Computed values

## silver thioarsenate (I-42m), (100) face, slab thickness = 8.4 Å
DFT (PBEsol) results
electron affinity: 5.16 eV

## InGeI₃ (Cmcm), (110) face, slab thickness = 4.1 Å
DFT (PBEsol) results
remark: doubtful: the cell's symmetry or starting geometry may have kept it from a lower structure
electron affinity: 4.70 eV